DFT results

α-cristobalite SiO2(101) with 4.9 single silanols per nm², surface O atom (bonded to H and Si, and to Hf of the adsorbate; 0.2 Å above the adsorbate-free surface's top heavy atom) beside intact adsorbed HfCl4, coverage 0.61 per nm²
functional: PBEsol ΔSCF on r2SCAN+rVV10 geometries
remark: its lab check passed, but had no case like this
O 1s binding energy (referenced to the vacuum level of the adsorbate-free surface, calibrated to one measured line): 539.85 eV
O 1s core-level shift with respect to the substrate line: 1.91 eV